Simulation summary

| Formula | Symmetry | Case | Theory | Remark | Result |
|---|---|---|---|---|---|
| B2 CoFe | Pm-3m | under uniaxial strain of +1.6% in the [001] direction | PBEsol | - | orbital magnetic moment μ_L of the most magnetic species 0.055 μB; strain energy per atom 1.319 meV per atom; uniaxial stress (+ tensile, − compressive) 2.605 GPa |
| Hf5MoRu4 | P4/mmm | - | SevenNet-l3i5 (machine-learned potential) | - | bulk modulus B 194 GPa |
| NbCo2 | P6_3/mmc | under uniaxial strain of -1% in the [0001] direction | PBEsol | - | net magnetic moment μ 0.27 Bohr magnetons per atom |
| Ta5VPtSb | Pmm2 | - | HSE06 | - | near-Fermi-level density of states (DOS, window half-width ≈ 0.2 eV) 0.631 states/eV per atom; spin polarization near the Fermi level 9.82 %; maximum site-projected spin moment 1.701 μB |
| Y6PdIn2 | P-62m | - | MACE-MPA-0 (machine-learned potential) | - | second-order elastic constant C44 27.02 GPa; VRH Poisson's ratio 0.289; polycrystalline longitudinal elastic wave velocity v_l 3.504 km/s; isotropic aggregate V_S 1.908 km/s; Debye temperature (elastic) 207.6 K |
| Mn2Rh4NiPd | Cmmm | - | PET-OMat-S (machine-learned potential) | - | bulk modulus B 172 GPa |
| CaSnCd2O4 | Aem2 | - | r2SCAN | doubtful: it includes the strain energy of another functional's geometry | heat of formation -1.70 eV/atom |
| CaHfN2 | I4_1/amd | - | r2SCAN+SOC | doubtful: it includes the strain energy of another functional's geometry | heat of formation -1.70 eV/atom |
| Ba6TiO8 | Fm-3m | - | PBEsol | doubtful: two programs disagree under PBEsol | second-order elastic constant C11 148.0 GPa |
| C4H12Br4FeAs | F-43m | +4.5% shear strain between [001] and [110] | LDA | - | net magnetic moment μ 0.23 Bohr magnetons per atom |
| MgCd3Te4 | I-42m | +1.5% biaxial strain in the (110) plane | GLLB-SC | - | calculated VBM–CBM gap 1.86 eV |
| CaCoAuSi2 | I-4m2 | - | SevenNet-0 (machine-learned potential) | - | atomic volume 17.0 Å3/atom |
| Cd3SeTe2 | C2/c | - | vdW-DF2 | - | near-Fermi-level density of states (DOS, window half-width ≈ 0.4 eV) 0.342 states/eV per atom |
| V6NiGa | Pm-3 | on the lattice of Mo6NiGa | PBEsol | - | near-Fermi-level density of states (DOS, window half-width ≈ 0.2 eV) 1.664 states/eV per atom; spin polarization near the Fermi level 16.03 %; maximum site-projected spin moment 0.246 μB |
| InNi8CuSn2 | P3m1 | at the lattice parameters of PdNi8CuSn2 | HISS | - | calculated VBM–CBM gap 0.00 eV |
| C5H6N2O5 | P-1 | at a pressure of 1 GPa | r2SCAN+D3(BJ) | - | orientationally averaged effective hole mass (harmonic average) 2.054 m0 |
| RhNi4 | I4/mmm | (001) biaxial strain, ε = -2% | rVV10 | - | calculated VBM–CBM gap 0.00 eV |
| MgBH5 | C2/c | - | B3PW91 | - | calculated VBM–CBM gap 6.01 eV |
| V2WSi6 | C222 | under uniaxial strain of +2% in the [001] direction | r2SCAN+SOC | - | atomic volume 13.0 Å3/atom |
| Pd4Ag2ZnGa | P4/mmm | - | HSE06 | - | heat of formation -0.55 eV/atom |
| Os4FeGa5 | P4/mmm | (110) biaxial strain, ε = +0.8% | PET-OMat-S (machine-learned potential) | - | strain energy per atom 1.794 meV per atom; ⟨σ_∥⟩ (tension positive) 2.506 GPa |
| Na2PbSiSe4 | I-42m | - | DD-r2SCANH | - | calculated minimum vertical band gap 2.538 eV; median ħω of optical transitions 5.824 eV |
| KAgGe2H6 | Pm | - | PET-OMat-S (machine-learned potential) | without LO-TO splitting | highest-frequency Γ mode without LO–TO splitting 1858 cm⁻¹ |
| Ti2BAs | Cmcm | at the lattice parameters of Zr2BAs | r2SCAN | - | near-Fermi-level density of states (DOS, window half-width ≈ 0.2 eV) 0.517 states/eV per atom |